A sheet of HfSeTe (+6% biaxial strain in its plane) was studied in HSE06 hybrid DFT (remark: doubtful), where its ionization energy equals 5.44 eV. Within HSE06@PBE, a sheet of HfSSe (-1% biaxial strain in its plane) is found to have an ionization energy of 6.02 eV. Within DFT (PBEsol), an atomically thin sheet of IrBr$_{3}$ is found to have an ionization energy of 5.66 eV. Within rSCAN, a sheet of V2MoO8 (+1% uniaxial strain along a shortest lattice vector) (remark: doubtful) is found to have an ionization energy of 8.80 eV. An atomically thin sheet of PbO was studied in HSE03, where its ionization energy equals 5.32 eV. Within HSE06 hybrid DFT, an atomically thin sheet of ZrS$_{2}$ (ε = +4% along the shortest lattice translation, zero transverse strain) is found to have an ionization energy of 7.07 eV. Within DFT-LDA, an atomically thin sheet of LaTe$_{2}$I$_{2}$ is found to have an ionization energy of 5.92 eV. Within r2SCAN meta-GGA, an atomically thin sheet of Mo$_{2}$SeS$_{3}$ (+1.6% in-plane biaxial strain) (remark: doubtful) is found to have an ionization energy of 5.73 eV.